Calculated properties

DFT (r2SCAN) gives MnNi₄Al₃ (space group Im-3m) a formation energy of -0.6 eV per atom.

DFT (r2SCAN) predicts that AgGaTeSe (space group I2₁2₁2₁) has a formation energy of -0.4 eV per atom.

hybrid DFT (HSE06) gives BaGa2SiSe6 (space group P1) a formation energy of -1.0 eV per atom.

r2SCAN+U predicts that Y₅Mo₂O₁₂ (space group C2) has a formation energy of -3.4 eV per atom.

r2SCAN+D4 predicts that Si2Te (space group Cmcm) has a formation energy of 0.0 eV per atom.

r2SCAN+rVV10 gives Cd₃AsI₃ (space group Pnma) a formation energy of -0.5 eV per atom.

hybrid DFT (HSE06) gives ordered AuGa₀.₅Al₀.₅S₂ (space group I-4) a formation energy of -0.6 eV per atom.

OFR2 gives Ta₄AlC₃ MAX phase a formation energy of -0.6 eV per atom.